Calculated properties

TiO₂ (rutile), (110) film strained 25% of the way to the lattice of MoO2, space group Imma, the ideal rutile cell's axes a ≤ b, single domain at 0 K and fixed strain by r2SCAN+rVV10 with PBEsol's Born charges and ε∞ (remark: this method missed its lab check; undoped rutile TiO2 comes out much too soft) → average total (electronic + ionic) dielectric constant 186, total (electronic + ionic) out-of-plane dielectric constant 147, static κ along the a axis 157, static κ along the b axis 157, static dielectric constant along c 246
N replacing O in the TiN(001) / a-ZrO₂ / TiN(001) stack, 2.1 Å from the electrode's outer plane at interface 1, at a site bonded to 1 Ti + 3 Zr, 8.6×10¹³ per cm² by r2SCAN (remark: one site in one model; includes another atom's leaving its site; includes a wider rearrangement of the stack; not checked against measurements) → formation energy at the Fermi energy of the electrode, using N₂ and O₂ molecules as chemical potential references 2.02 eV
rutile-phase TiO₂ with 1 substitutional Zr on the Ti sublattice per 8-formula-unit supercell, (110) film clamped to the lattice of RuO2, space group P1 by HSE06 on r2SCAN+rVV10 geometries (remark: not checked against measurements; functionals give different space groups; for one orientation of the dopants) → calculated Eg 3.56 eV
gallium(III) arsenide, iridium interstitial, net spin 2 μB at charge +1 and 1 μB at charge 0, in a metastable form at charge +1 by r2SCAN (remark: the spin is unsure; from an extrapolated curve; such values missed their lab check) → Franck–Condon shift dFC in charge state +1, from the geometry of charge state 0 0.26 eV, Huang-Rhys parameter for charge state +1, from the relaxed geometry of charge state 0 28
a-InGaZnO₄ cooled at a rate of 3 × 10¹² K/s, O atom (bonded to 1 In, 1 Ga and 1 Zn; 2.99 Å from the defect) at an O vacancy (charge 0; the missing O was bonded to 2 In, 1 Ga and 1 Zn; nearest metals Ga at 1.5 Å, Zn at 1.8 Å, In at 2.0 Å, In at 2.5 Å and Zn at 3.3 Å) by r2SCAN (remark: such values missed their lab check; a learned potential made the glass) → C_Q(¹⁷O) 5.78 MHz, ηQ 0.62
gas-phase dissociation WO(NMe2) → WO + NMe2 by ωB97M-V//ωB97X-D3(BJ) (remark: not checked against measurements; a ground state's spin is unsure) → bond dissociation energy D_0 3.42 eV
amorphous In-Ga-Zn-O (In:Ga:Zn = 5:1:3), O atom (neighbours In at 2.11 Å (which has 5 O), In at 2.14 Å (6 O), In at 2.15 Å (4 O), In at 2.17 Å (5 O); 2.64 Å from the defect) at an O vacancy (charge +1; the missing O was bonded to 4 In; nearest metals In at 2.0 Å, In at 2.4 Å, In at 2.6 Å, In at 2.6 Å and Zn at 3.3 Å) by HSE06 on r2SCAN geometries (remark: not checked against measurements; a learned potential made the glass; it may ionize in a larger cell) → isotropic component of the ¹⁷O hyperfine tensor -93.0 MHz, smallest-magnitude ¹⁷O A-tensor principal component -83.0 MHz, intermediate-magnitude ¹⁷O A-tensor principal component -84.0 MHz, principal value of A(¹⁷O) with the largest magnitude -114 MHz
the reaction CCOH* → CCO* + H* on Ir(211) by rev-vdW-DF2 → r(O···H) of the scissile bond in the transition structure 1.39 Å, magnitude of the imaginary vibrational wavenumber at the saddle point, slab kept rigid 1184 cm⁻¹, net Bader charge on the adsorbate in the activated complex -0.40 e, ΔZPE‡ (forward) -0.19 eV
bare Ru(0001) slab, surface Ru atom (bonded to 9 Ru, and to C of the adsorbate; 0.1 Å above the adsorbate-free surface's top heavy atom) beside intact adsorbed CO2, coverage 0.99 per nm² by r2SCAN on r2SCAN+rVV10 geometries → net Bader charge of the ruthenium atom in the ground state 0.08 e, Ru Bader charge (core-hole state, incl. hole charge) -0.23 e
silicon carbide (#186), substitutional Ge on the C site at the (4,4) quadruple Shockley stacking fault on the (0001) plane, 4H polytype, Zhdanov numbers counted towards the Si face, charge 0, relative to its cubic site in the bulk by PBEsol on rescaled r2SCAN geometries (VASP) (remark: not checked against measurements) → segregation energy in a hexagonally stacked layer 0.9 Å from the fault centre towards the cation face -0.003 eV, site energy at 1.6 Å from the fault center toward the anion face (cubic stacking) 0.009 eV
ligand exchange reaction [In(H₂O)₆]³⁺ + C₂F₃O₂⁻ → [In(C₂F₃O₂)(H₂O)₅]²⁺ + H₂O in water, ligand, in any protonation state: trifluoroacetate by ωB97M-V/SMD//B3LYP-D4 with no outer waters (remark: this method missed its lab check; the method's mean absolute error on like measurements is 8.1 log units) → binding constant expressed as log10 K at 25 °C 5.4, standard molar Gibbs energy of reaction at 25 °C -30.9 kJ mol⁻¹
perovskite PbTiO3, (001) film at +1% biaxial strain, space group Amm2, pseudocubic axes a ≤ b by r2SCAN+rVV10 (remark: not checked against measurements) → polar displacement parallel to a averaged over titanium sites 0.200 Å, mean polar displacement Δ_Ti along b 0.200 Å, c component of the average Ti polar displacement 0.000 Å